DFT results

Calculations on K2TlBr3 (Immm) with BLYP yield a calculated minimum direct energy gap of 3.732 eV.